Crystal	Case	Theory	Remark	Result
Si dangling bond (backed by two C and one N) with an added S near the nitrided SiO2/4H-SiC(11-20) interface	0.7 Å into the 4H-SiC from interface 2	r²SCAN	one site in one model; one charge is only metastable; a lower structure may be missing; the same calculation in HSE06 missed its lab check	trap energy ET − EV for the +1/0 transition, with EV of 4H-SiC -0.25 eV
missing O atom with F added near the Al2O3/4H-SiC(0001) interface	0.8 Å into the amorphous Al2O3 from interface 1, the Si face, (0001), of 4H-SiC against Al2O3	r²SCAN	one site in one model; the glass itself may hold the carrier; includes a wider rearrangement of the stack; the same calculation in HSE06 missed its lab check	trap energy ET − EV for the +1/-1 transition, with EV of 4H-SiC 2.59 eV